DFT results

Q: What does r²SCAN on HSE06 geometries give for Ca on Al's site next to Ti on Al's site in wurtzite AlN (P63mc) (charge +1, spin 1/2, about C1 symmetry, nucleus: Al with 4 N at 1.85 to 1.90 Å, 1.9 Å from the atom with the most spin, the higher in isotropic coupling's size of 2 such) (remark: the isotropic part lacks core polarization)?
A: The ²⁷Al Fermi contact coupling A$_{iso}$ is -26.6 MHz and the ²⁷Al dipolar hyperfine coupling b (A$_∥$ = a$_{iso}$ + 2b) is 0.57 MHz.

Task: estimate the PBEsol on HSE06 geometries result for a Nb-for-Al substitution (Nb$_{Al}$) in α-aluminum(III) oxide (charge 0, spin 1, about C3 symmetry, nucleus: Al with 6 O at 1.84 to 2.00 Å, 3.49 Å from the atom with the most spin, mean of 3 alike) (remark: the isotropic part lacks core polarization).
Answer: ²⁷Al Fermi contact coupling A$_{iso}$ 10.2 MHz and ²⁷Al dipolar hyperfine coupling b (A$_∥$ = a$_{iso}$ + 2b) 0.79 MHz